First-principles data

compound  space group  system  functional  calculated lowest direct bandgap [eV]
Al3BP3As  Pmm2  -0.5% biaxial strain in the (001) plane  WC  0.690
GaAl4P2As3  I-4m2  uniaxially strained by +1.5% along [110]  HSE06  2.186
CaHN  Pnma  at the lattice parameters of SrHN  GW (G0W0@PBE)  2.937
In3GaP3As  Cm  -  DSH  1.204
AlVO4 (aluminum vanadate)  C2/m  -  GW (G0W0@HSE06)  4.864
Pb2Mg2SeSTe2  Pm  -  N12  0.860
Cd2ZnF6  P-3m1  -  LDA  2.326
Ge2Zn3O5  Cm  -  r2SCAN0  4.404